Within r²SCAN, Sc4P3Se (I4/mmm) is found to have an electrical resistivity at 300 K of 15.0 uOhm cm.

AgCd2BaGe (I4mm, no. 107) was studied in r²SCAN, where its electrical resistivity at 300 K equals 20.8 uOhm cm.

Ga2SrBa2 (P-3m1, no. 164) was studied in GGA-PBEsol, where its electrical resistivity at 300 K equals 103.5 uOhm cm.

AlZn2MgCa (I-4m2, no. 119) was studied in GGA-PBEsol, where its electrical resistivity at 300 K equals 10.3 uOhm cm.

Sn2CuBa (R-3m, no. 166) was studied in r²SCAN, where its electrical resistivity at 300 K equals 25.1 uOhm cm.

Ir3W2Nb (P4/mmm, no. 123) was studied in r²SCAN, where its electrical resistivity at 300 K equals 10.6 uOhm cm.

Within r²SCAN, Mo5Y (P4/mmm, no. 123) is found to have an electrical resistivity at 300 K of 16.0 uOhm cm.

B3N2As (P3m1, no. 156) (at 2 GPa) was studied in GGA-PBEsol, where its electrical resistivity at 300 K equals 16.3 uOhm cm.

LuSi (Cmcm) (on the lattice of ScSi) was studied in GGA-PBEsol, where its electrical resistivity at 300 K equals 15.8 uOhm cm. When unstrained LuSi (Cmcm) is measured, the resistivity is 77 μΩ cm (298 K).

Within GGA-PBEsol, Au2AgIn (I-4m2) is found to have an electrical resistivity at 300 K of 8.0 uOhm cm.

Within r²SCAN, ZnCu3 (Pmm2, no. 25) is found to have an electrical resistivity at 300 K of 3.1 uOhm cm.

Ag2LaAs2 (P-3m1) (on the lattice of Mg2LaAs2) was studied in GGA-PBEsol, where its electrical resistivity at 300 K equals 28.7 uOhm cm.